* GaRuMnTa in F-43m, no. 216: PBEsol minimum optical phonon frequency ω_min at the Γ point (imaginary modes negative) 169.5 cm^-1